Computed values

With DFT-r2SCAN, we obtain for Au1 O2 Y1 (space group #166) an electric field gradient (EFG) Vzz at gold nuclei of -36.9 ×10²¹ V/m², a η of the EFG at Au of 0.00, a magnitude of e²qQ/h at the Au site of 489 MHz and a maximum gold nuclear quadrupole resonance (NQR) frequency of 244 MHz.
With DFT-r2SCAN, we obtain for Ni2PtGe (space group I4/mcm) an electric field gradient (EFG) Vzz at platinum nuclei of -21.1 ×10²¹ V/m² and a η of the EFG at Pt of 0.00.
With DFT-r2SCAN, we obtain for Ir1 Mo3 Ti4 (space group #47) an electric field gradient (EFG) Vzz at iridium nuclei of 18.3 ×10²¹ V/m², a η of the EFG at Ir of 0.28, a magnitude of e²qQ/h at the Ir site of 361 MHz and a maximum iridium nuclear quadrupole resonance (NQR) frequency of 183 MHz.
With DFT-r2SCAN, we obtain for Hg1 Np1 O6 Zn2 (space group #2) an electric field gradient (EFG) Vzz at mercury nuclei of -65.3 ×10²¹ V/m², a η of the EFG at Hg of 0.12, a magnitude of e²qQ/h at the Hg site of 611 MHz and a maximum mercury nuclear quadrupole resonance (NQR) frequency of 306 MHz.
With DFT-r2SCAN, we obtain for Au1 La3 Pd2 (space group #167) an electric field gradient (EFG) Vzz at gold nuclei of -23.1 ×10²¹ V/m², a η of the EFG at Au of 0.00, a magnitude of e²qQ/h at the Au site of 305 MHz and a maximum gold nuclear quadrupole resonance (NQR) frequency of 152 MHz.
With DFT-r2SCAN, we obtain for Cd1 Pt2 Si1 (space group #59) an electric field gradient (EFG) Vzz at platinum nuclei of -31.2 ×10²¹ V/m² and a η of the EFG at Pt of 0.42.
Calculations on Au2 Cu2 Hf1 (space group #166) with DFT-r2SCAN yield an electric field gradient (EFG) Vzz at hafnium nuclei of 0.57 ×10²¹ V/m², a magnitude of e²qQ/h at the Hf site of 46.2 MHz and a maximum hafnium nuclear quadrupole resonance (NQR) frequency of 9.91 MHz.
Calculations on NbRhIrPt (space group Pmmm) with DFT-r2SCAN yield an electric field gradient (EFG) Vzz at iridium nuclei of -3.90 ×10²¹ V/m², a η of the EFG at Ir of 0.64, a magnitude of e²qQ/h at the Ir site of 76.9 MHz, a maximum iridium nuclear quadrupole resonance (NQR) frequency of 41.0 MHz, an electric field gradient (EFG) Vzz at platinum nuclei of 3.16 ×10²¹ V/m² and a η of the EFG at Pt of 0.58.
Calculations on Ag5 Cl12 Os2 (space group #2) with r²SCAN+rVV10 yield an electric field gradient (EFG) Vzz at osmium nuclei of 78.3 ×10²¹ V/m², a η of the EFG at Os of 0.10, a magnitude of e²qQ/h at the Os site of 1628 MHz and a maximum osmium nuclear quadrupole resonance (NQR) frequency of 815 MHz.
Calculations on As4 Bi1 La6 (space group #63) with r²SCAN+rVV10 yield an electric field gradient (EFG) Vzz at bismuth nuclei of -20.3 ×10²¹ V/m², a magnitude of e²qQ/h at the Bi site of 207 MHz and a maximum bismuth nuclear quadrupole resonance (NQR) frequency of 32.5 MHz.
With DFT-r2SCAN, we obtain for Al1 Pd6 Pt2 (space group #12) an electric field gradient (EFG) Vzz at platinum nuclei of -4.13 ×10²¹ V/m² and a η of the EFG at Pt of 0.26.
Calculations on Br12 Ir1 Se2 (space group #12) with r²SCAN+rVV10 yield an electric field gradient (EFG) Vzz at iridium nuclei of 25.5 ×10²¹ V/m², a η of the EFG at Ir of 0.96, a magnitude of e²qQ/h at the Ir site of 504 MHz and a maximum iridium nuclear quadrupole resonance (NQR) frequency of 288 MHz.
Calculations on Pd4 Pt4 Ta1 (space group #139) with DFT-r2SCAN yield an electric field gradient (EFG) Vzz at platinum nuclei of -8.39 ×10²¹ V/m² and a η of the EFG at Pt of 0.13.
Calculations on Au1 Hf1 Rh2 (space group #123) with DFT-r2SCAN yield an electric field gradient (EFG) Vzz at gold nuclei of -7.97 ×10²¹ V/m², a η of the EFG at Au of 0.00, a magnitude of e²qQ/h at the Au site of 105 MHz and a maximum gold nuclear quadrupole resonance (NQR) frequency of 52.7 MHz.
With DFT-r2SCAN, we obtain for La5Pt2 (space group C2/c) an electric field gradient (EFG) Vzz at platinum nuclei of 25.8 ×10²¹ V/m² and a η of the EFG at Pt of 0.82.
With r²SCAN+rVV10, we obtain for ordered Ba0.5Sr0.5AuAs (space group #164) an electric field gradient (EFG) Vzz at gold nuclei of 46.9 ×10²¹ V/m², a η of the EFG at Au of 0.00, a magnitude of e²qQ/h at the Au site of 620 MHz and a maximum gold nuclear quadrupole resonance (NQR) frequency of 310 MHz.
With r²SCAN+rVV10, we obtain for Ag1 Au1 Se1 (space group #4) an electric field gradient (EFG) Vzz at selenium nuclei of -8.62 ×10²¹ V/m².
With DFT-r2SCAN, we obtain for Ca3Ir(CN)3 (space group P63/m) an electric field gradient (EFG) Vzz at iridium nuclei of 28.9 ×10²¹ V/m² and a η of the EFG at Ir of 0.00.
With DFT-r2SCAN, we obtain for Au2 In5 La4 (space group #10) an electric field gradient (EFG) Vzz at gold nuclei of 25.9 ×10²¹ V/m², a η of the EFG at Au of 0.24, a magnitude of e²qQ/h at the Au site of 343 MHz and a maximum gold nuclear quadrupole resonance (NQR) frequency of 173 MHz.
Calculations on Au1 Ge1 P1 (space group #160) with DFT-r2SCAN yield an electric field gradient (EFG) Vzz at gold nuclei of -58.8 ×10²¹ V/m², a η of the EFG at Au of 0.00, a magnitude of e²qQ/h at the Au site of 778 MHz and a maximum gold nuclear quadrupole resonance (NQR) frequency of 389 MHz.
Calculations on SrPt (space group Cmcm) with DFT-r2SCAN yield an electric field gradient (EFG) Vzz at platinum nuclei of 20.2 ×10²¹ V/m² and a η of the EFG at Pt of 0.43.
With DFT-r2SCAN, we obtain for Zr6Ir2N (space group P21/c) an electric field gradient (EFG) Vzz at iridium nuclei of 27.9 ×10²¹ V/m², a η of the EFG at Ir of 0.38, a magnitude of e²qQ/h at the Ir site of 550 MHz and a maximum iridium nuclear quadrupole resonance (NQR) frequency of 282 MHz.
With r²SCAN+rVV10, we obtain for Ca6 Pt1 Rh1 (space group #38) an electric field gradient (EFG) Vzz at platinum nuclei of 11.4 ×10²¹ V/m² and a η of the EFG at Pt of 0.48.
Calculations on ScAuIn2 (space group I4/mmm) with DFT-r2SCAN yield an electric field gradient (EFG) Vzz at gold nuclei of -3.78 ×10²¹ V/m² and a η of the EFG at Au of 0.00.
With DFT-r2SCAN, we obtain for Sb1 Sn2 Sr5 (space group #140) an electric field gradient (EFG) Vzz at tin nuclei of 21.4 ×10²¹ V/m², a η of the EFG at Sn of 0.27, an electric field gradient (EFG) Vzz at antimony nuclei of 2.18 ×10²¹ V/m², a η of the EFG at Sb of 0.00, a magnitude of e²qQ/h at the Sb site of 28.7 MHz and a maximum antimony nuclear quadrupole resonance (NQR) frequency of 8.60 MHz.
Calculations on Ir1 Sb1 Sc4 (space group #11) with DFT-r2SCAN yield an electric field gradient (EFG) Vzz at iridium nuclei of -14.7 ×10²¹ V/m², a η of the EFG at Ir of 0.53, a magnitude of e²qQ/h at the Ir site of 290 MHz and a maximum iridium nuclear quadrupole resonance (NQR) frequency of 152 MHz.
With r²SCAN+rVV10, we obtain for Au1 La6 Te2 (space group #189) an electric field gradient (EFG) Vzz at gold nuclei of 23.5 ×10²¹ V/m², a η of the EFG at Au of 0.06, a magnitude of e²qQ/h at the Au site of 311 MHz, a maximum gold nuclear quadrupole resonance (NQR) frequency of 156 MHz and a η of the EFG at Te of 0.05.
Calculations on Ba1 Cs2 O12 Os3 (space group #166) with DFT-r2SCAN yield an electric field gradient (EFG) Vzz at osmium nuclei of -26.9 ×10²¹ V/m², a η of the EFG at Os of 0.33, a magnitude of e²qQ/h at the Os site of 560 MHz and a maximum osmium nuclear quadrupole resonance (NQR) frequency of 285 MHz.
Calculations on Ir1 Te4 Y5 (space group #139) with r²SCAN+rVV10 yield an electric field gradient (EFG) Vzz at iridium nuclei of 65.5 ×10²¹ V/m², a η of the EFG at Ir of 0.00, a magnitude of e²qQ/h at the Ir site of 1292 MHz and a maximum iridium nuclear quadrupole resonance (NQR) frequency of 646 MHz.
With DFT-r2SCAN, we obtain for Ag4 Au4 Pd1 (space group #139) an electric field gradient (EFG) Vzz at gold nuclei of 5.05 ×10²¹ V/m², a η of the EFG at Au of 0.79, a magnitude of e²qQ/h at the Au site of 66.9 MHz and a maximum gold nuclear quadrupole resonance (NQR) frequency of 36.7 MHz.
With r²SCAN+rVV10, we obtain for ordered Mg0.75Hg0.25Se (space group #31) an electric field gradient (EFG) Vzz at mercury nuclei of 0.53 ×10²¹ V/m², a η of the EFG at Hg of 0.74, a magnitude of e²qQ/h at the Hg site of 4.99 MHz and a maximum mercury nuclear quadrupole resonance (NQR) frequency of 2.72 MHz.
Calculations on Ir2 Sn1 Sr2 (space group #15) with DFT-r2SCAN yield an electric field gradient (EFG) Vzz at iridium nuclei of -10.2 ×10²¹ V/m² and a η of the EFG at Ir of 0.87.